First-principles data

Formula & Symmetry & System & Method & Remark & Result \\
\hline
heavily zinc-doped GaP (F-43m, 1.5×10²¹ dopant atoms/cm³ on 6.25% of the gallium sites) & - & non-SOC calculation, ordered array of neutral impurities, host at its undoped r2SCAN lattice constants & LAK on r²SCAN geometries & not checked against measurements & number of free holes per dopant 1 \\
subsurface C_i in Mo(100) & - & C in its lowest-energy position at 2.15–4.3 Å depth, 1.3 atoms nm⁻² & rev-vdW-DF2 & - & height of C above the clean surface's top atoms -4.49 Å; distance from C to the nearest Mo 1.96 Å; Bader charge of C -1.41 e \\
amorphous In-Ga-O with In:Ga = 1:5 & - & Ga atom (bonded to 5 O; to 4 O without the defect; 3.74 Å from the defect) at an O vacancy holding one H (charge -1; as H on metal; the missing O was bonded to 1 In and 2 Ga; nearest metals Ga at 1.7 Å, In at 1.8 Å, Ga at 2.2 Å, Ga at 3.2 Å and Ga at 3.3 Å) & r²SCAN & such values missed their lab check; a learned potential made the glass; metals trap two of the electrons, and in HSE06 such forms are almost never as stable as charge +1 & quadrupole coupling C_Q of ⁷¹Ga -12.2 MHz; field-gradient asymmetry η 0.43 \\
rhombohedral barium titanium oxide & - & Rh replacing Ti (RhTi) & G₀W₀@r²SCAN + r²SCAN relaxation energies & less sure for a partly filled d or f shell; a charge may not be stable; the host's gap is unsure; not converged with the cell's size; not checked against measurements & transition level above valence band (0/-1) 1.47 eV \\
amorphous Ga-Zn oxide (Ga:Zn = 2:1) & - & O atom (neighbours Ga at 1.77 Å (which has 4 O), Ga at 1.85 Å (3 O), Zn at 2.20 Å (5 O); 3.14 Å from the defect) at an O vacancy (charge 0; the missing O was bonded to 2 Ga and 2 Zn; nearest metals Ga at 1.6 Å, Ga at 1.8 Å, Zn at 2.5 Å, Zn at 2.6 Å and Zn at 2.8 Å) & r²SCAN with half a core hole & such values missed their lab check; a learned potential made the glass & shift of the onset of the O K-edge absorption (relative to the same atom without the defect) -0.59 eV; shift of the centroid of the O K-edge absorption (relative to the same atom without the defect) 0.07 eV \\
non-crystalline Ga2O3 & - & H atom (neighbours Ga at 1.55 Å (which has 3 O), Ga at 1.93 Å (4 O); nearest O at 2.42 and 2.47 Å) at an O vacancy with one H 2.9 Å away (charge -1; as H on metal; the missing O was bonded to 3 Ga; the metals nearest to the vacant site are Ga at 1.3 Å, Ga at 1.6 Å, Ga at 2.6 Å, Ga at 3.5 Å and Ga at 3.5 Å) & HSE06 on r²SCAN geometries & such values missed their lab check, which had only other elements; a learned potential made the glass; metals trap two of the electrons & quadrupole coupling C_Q of ²H 0.103 MHz; field-gradient asymmetry η 0.03 \\
SiH2Cl2* → SiHCl2* + H* on the Si-terminated NbSi2(10-12) surface with 7.8 CH3O/nm² preadsorbed & - & periodic surface cell of 1.53 square nanometres & rev-vdW-DF2 & this method missed its lab check on clean surfaces' barriers; the saddle has no imaginary mode on a rigid slab; the surface itself rearranges; the layer rearranges into a higher form than its reference, and a lower one may exist & energy of the transition state relative to the gas-phase reactant 1.11 eV \\
hafnium dioxide (HfO2) & - & primary Hf recoil, m-phase (baddeleyite), a < b < c, β = 99°, 7 oxygen neighbours, supercell of 192 atoms at 0 K, launched along [-1 0.71 -0.52], 22° from pointing at a bonded neighbour, closest approach of the path line 0.8 Å to the O atom 4.9 Å ahead, single 32.6 eV recoil event & HSE06 on r²SCAN geometries & not checked against measurements & energy stored in the relaxed damage 4.98 eV \\
layered hexagonal (held flat) AlN with Mg on 12.5% of the cation sites and Zr on 12.5% of the cation sites, with the dopants confined to every second basal plane & - & relaxed lattice, Al36Mg6Zr6N48 simulation cell & r²SCAN+rVV10 & - & effective coordination number of N 4.5; mean bond length of N 1.994 Å \\
carborundum (SiC) & P63mc, hexagonal & Si-site Sc at the Si-core 90° partial (Shockley type, basal plane), 4H polytype, Burgers vector 1/3⟨1-100⟩, line along ⟨11-20⟩, glide plane (0001), core structure: glide set, with the double-period reconstruction, one defect per 12.3 Å of line & r²SCAN & - & distance from Sc to its nearest atom (at the core, charge -1) 2.16 Å; Löwdin charge of Sc (at the core, charge -1) 1.10 e; distance of its best site from the core's centre (charge -1) 2.1 Å; excess Voronoi volume of its best site in the clean core (charge -1) 8.1 % \\
amorphous Ga-Zn-O with Ga:Zn = 1:1 & - & Ga atom (bonded to 4 O; 3.46 Å from the defect) at an O vacancy with one H 2.4 Å away (charge -1; as H on metal; the missing O was bonded to 1 Ga and 2 Zn; the metals nearest to the vacant site are Ga at 1.4 Å, Zn at 1.6 Å, Zn at 1.7 Å, Ga at 3.3 Å and Ga at 3.4 Å) & LAK on r²SCAN geometries & such values missed their lab check; a learned potential made the glass; metals trap two of the electrons & quadrupole coupling C_Q of ⁷¹Ga 20.7 MHz \\
Si(100)-(2×1), with one H on each dimer atom, then modified (H replaced by I: 1.7 per nm²) & - & recoil ejection of SiI from the surface, kick along the outward normal to the group SiI as a whole, which has 3 Si-Si bonds to the surface and whose Si lies 2.28 Å below the highest atom, 1.18 nm² cell at 0 K, one trajectory after a recoil of 31.24 eV, the departing fragment being the kicked atoms with any ligands that hung on them, less any that have broken away & r²SCAN molecular dynamics & - & kinetic energy of the departing fragment along the normal (at 8.52 fs) 30.27 eV; kinetic energy of the departing fragment along the normal (at 17.23 fs) 28.13 eV; kinetic energy of the departing fragment along the normal (at 26.05 fs) 26.00 eV; kinetic energy of the departing fragment along the normal (at 34.98 fs) 24.59 eV; kinetic energy of the departing fragment along the normal (at 44.05 fs) 23.55 eV; kinetic energy of the departing fragment along the normal (at 53.26 fs) 22.67 eV \\
substrate-free 1L 2H-MoSe2 with one Zr adatom & - & - & dielectric-dependent range-separated hybrid r²SCAN & - & most stable charge with Fermi level in mid gap 1 e; highest stable charge 2 e; lowest stable charge -1 e \\
surface step SiHCl3* → SiCl3* + H* on the Ni termination of δ-Ni2Si(100) (cell axes b < a < c) covered beforehand with 2.9 PF3 per nm² & - & periodic surface cell of 1.05 square nanometres & harmonic transition-state theory on RPBE//rev-vdW-DF2 & the layer rearranges into a higher form than its reference, and a lower one may exist & log10 of the backward rate constant in s⁻¹ (300 °C, per site at unit coverages) 10.2; log10 of the reaction probability per collision from the gas (300 °C, if the layer doesn't block it) -5.9 \\
HfO2/SiO2 on Si(110) & - & O atom (bonded to 2 Si at 1.62 Å with an angle of 138°; 3.3 Å from the defect's centre; 0.3 Å into the amorphous HfO2 from the SiO2/HfO2 interface nearest the channel's lower face) at interstitial H (charge +1; 1.2 Å into the amorphous HfO2 from the SiO2/HfO2 interface nearest the channel's lower face) in a stack & r²SCAN ΔSCF on HSE06 geometries & atoms' shifts narrowly missed their lab check; one small model of the interface & core-level O 1s binding-energy shift (relative to the same atom without the defect) 0.33 eV \\
Cu(100)-supported Nb2 cluster & - & best structure from the search, no reaction with the substrate & RPBE & the same calculation in r2SCAN+rVV10 missed its lab check & binding energy per atom against isolated adatoms (positive if bound) 1.29 eV; energy to detach one atom as an isolated adatom 2.57 eV; energy per atom relative to the bulk metal 1.87 eV; binding energy per atom against free atoms (positive if bound) 4.51 eV \\